Computed values

[ωB97M-V//r2SCAN+rVV10] HfCp(NMe2)3 adsorbed on bare α-quartz SiO2(0001), closed by siloxane bridges, coverage 0.70 per nm², intact (remark: not checked against measurements): binding energy to the surface (negative if bound) = -0.75 eV